| compound | space group | system | method | energy relative to the unstrained cell [meV/atom] | mean in-plane stress, positive in tension [GPa] |
|---|---|---|---|---|---|
| monoclinic C2Mo3V | Pc | under biaxial strain of +2% in the (001) plane | PET-OMAD-S (machine-learned potential) | 13.54 | 8.826 |